{"compound": "rhombohedral Co3PtNi3", "space_group": "R3m, no. 160", "system": "-2% uniaxial strain along [0001]", "method": "PBEsol", "atomic volume [Å³/atom]": 11.2}